Calculated properties

Compound; Space group; Method; Remark; Formation enthalpy [eV atom⁻¹]
orthorhombic Ir3 Nb2 Pt3; Fmmm; MACE-MPA-0 (machine-learned potential); -; -0.6
rhombohedral ordered ZnHf0.5Ti0.5O3; R3; SevenNet-l3i5+D3(BJ) (machine-learned potential); -; -2.5
cubic Ag1 Mg1 Pd1 Zr1; F-43m; TPSS; doubtful: it includes the strain energy of another functional's geometry; -0.4
trigonal Al2 As1 B1 P2; P3m1; DFT-LDA; -; -0.3
antiperovskite Ca3SnO; -; r²SCAN; -; -1.8
tetragonal N1 Nb1 V1; P4/nmm; r2SCAN+SOC; -; -1.0
monoclinic As2 Ca1 O8 Sn1; C2/m; r²SCAN; -; -1.9
FePtCu2; P4mm; GGA-PBEsol; -; 0.0
rhombohedral Al5 As6 In2 Sb1; R3m; WC; doubtful: it includes the strain energy of another functional's geometry; -0.3
Mn2CdGe; I4mm; AM05; doubtful: it includes the strain energy of another functional's geometry; 0.1
orthorhombic Al2 As2 Ga1 P1; Imm2; GGA-PBEsol; -; -0.4
hexagonal barium zinc oxysulfide (BaZnOS); P63mc; r²SCAN; -; -2.0
orthorhombic Ru1 Ta1 W4; Cmm2; HSE; doubtful: it includes the strain energy of another functional's geometry; 0.0
HfTiPd2W2; Imm2; GGA-PBEsol; -; -0.1
YAu4Ag2; I4/mmm; SG4; -; -0.4
trigonal Cd1 Se3 Sn2; P-3m1; DFT-LDA; doubtful: it includes the strain energy of another functional's geometry; -0.4